First-principles data

ZnBeTe2 (space group Pmc2_1) by PET-MAD-S 1.6+D3(BJ) (machine-learned potential) → energy of formation -0.50 eV/atom
YSc2WHf3N8 (space group C2/m) by DFT (PBEsol) → energy of formation -1.71 eV/atom
MgBaAsH (space group P4/nmm) by DFT (PBEsol) → energy of formation -0.82 eV/atom
ordered CdS0.2Te0.6Se0.2 (space group Pm) by PET-OMat-S (machine-learned potential) → energy of formation -0.50 eV/atom
Ti2CrRh (space group P4/mmm) by PET-OMat-S (machine-learned potential) → energy of formation -0.46 eV/atom
AgTi3 (space group P4/nmm) by hybrid DFT (HSE06) (remark: doubtful: it includes the strain energy of another functional's geometry) → energy of formation 0.04 eV/atom
La3ScAs4Te4 (space group Pm) by MACE-MPA-0 (machine-learned potential) → energy of formation -1.22 eV/atom
Ta2Fe3Co (space group P63/mmc) by DFT-LDA (remark: doubtful: it includes the strain energy of another functional's geometry) → energy of formation -0.21 eV/atom
K4SnPbSe2Te2 (space group Pm) by DFT (PBEsol) → energy of formation -0.81 eV/atom
In5NAsPSb2 (space group Pm) by TM (remark: doubtful: it includes the strain energy of another functional's geometry) → energy of formation 0.11 eV/atom
Ga2ScYO6 (space group P-3) by SCAN (remark: doubtful: it includes the strain energy of another functional's geometry) → energy of formation -3.04 eV/atom
SnRuLi2O6 (space group Pnn2) by optPBE-vdW (remark: doubtful: it includes the strain energy of another functional's geometry) → energy of formation -1.60 eV/atom
Sn2GaPtBa (space group I4mm) by vdW-DF (remark: doubtful: it includes the strain energy of another functional's geometry) → energy of formation -0.64 eV/atom
CrAsSe (space group P2_13) by DFT (PBEsol) → energy of formation -0.26 eV/atom
PbS2 (lead(IV) sulfide) (space group Pa-3) by DFT (r2SCAN) → energy of formation -0.41 eV/atom
GaNiRuMg (space group F-43m) by DFT (PBEsol) → energy of formation -0.24 eV/atom
ordered KNi2Te1.5Se0.5 (space group Amm2) by DFT-LDA (remark: doubtful: it includes the strain energy of another functional's geometry) → energy of formation -0.44 eV/atom
ordered Cd0.6Hg0.4S (space group Imm2) by hybrid DFT (HSE06) → energy of formation -0.53 eV/atom
YLaTe2O2 (space group Aea2) by DFT (r2SCAN) → energy of formation -2.56 eV/atom
Zr6HfN7 (space group I4/mmm) by TM (remark: doubtful: it includes the strain energy of another functional's geometry) → energy of formation -1.89 eV/atom
BiTi (space group P2_13) by PET-MAD-S 1.6 (machine-learned potential) → energy of formation -0.19 eV/atom
ordered LiBa0.5Ca0.5P (space group P-3m1) by PET-MAD-S 1.6+D3(BJ) (machine-learned potential) → energy of formation -1.20 eV/atom
ordered AgAl0.5Ga0.5STe (space group C2) by AM05 → energy of formation -0.38 eV/atom
CaRuRhC2 (space group I-4m2) by SOGGA (remark: doubtful: it includes the strain energy of another functional's geometry) → energy of formation 0.11 eV/atom